Simulation summary

| Formula | Case | Theory | Remark | Shift of the electron barrier (doped less clean) [eV] |
|---|---|---|---|---|
| Pt(110)/β-Ga2O3(100) interface with Mg on the Ga site | 0.94×10¹⁴ atoms/cm² | r2SCAN | an idealized interface; this method failed its lab check on Si and Ge | 0.29 |
| Pd impurity at the Ni site of the NiSi(001)/Si(001) heterointerface | 0.56×10¹⁴ atoms/cm² | r2SCAN | an idealized interface; this method failed its lab check | -0.01 |
| In-doped Er3Si5(0001)/Si(111) interface (In on Si site) | 1.3×10¹⁴ atoms/cm² | r2SCAN | an idealized interface; this method failed its lab check | 0.19 |
| Y in place of Ti at the interface of TiSi(001) on Si(111) | 1.95×10¹⁴ per cm² | r2SCAN | an idealized interface; this method failed its lab check | 0.07 |